When an N atom (in H3N2; bonded to 2 H and N, and to Pd of the surface) of the adsorbed product of the step N2H4 → NHNH2* + H* (N2H4 dissociates at a bond to H) on bare Pd(111) (coverage 0.95 per nm²) is calculated with RPBE ΔSCF on r2SCAN+rVV10 geometries (remark: the product may have lower forms), the E_B(N 1s) (E_F = 0, calibrated to one experimental line) is 400.25 eV.
When the reaction Ta(CH3)3Cl2* → Ta(CH3)3Cl* + Cl* on Al-terminated Al3Ta(110) precovered with 17.2 H per nm² (1.4 nm² cell) is calculated with harmonic transition-state theory on optB88-vdW//rev-vdW-DF2 (remark: the same calculation in rev-vdW-DF2 missed its lab check on clean surfaces' barriers; the surface itself rearranges; the layer rearranges into a higher form than its reference, and a lower one may exist; the barrier may be too high, as the path starts above the reactants' lowest state; the search may have missed a lower arrangement of the layer; may include a further rebuilding of the surface; may be too fast, as any rise to the separated fragments isn't counted), the base-10 logarithm of the forward reaction rate constant in s⁻¹ at 200 °C is 4.6, the base-10 logarithm of the forward reaction rate constant in s⁻¹ at 300 °C is 6.1 and the base-10 logarithm of the forward reaction rate constant in s⁻¹ at 400 °C is 7.1.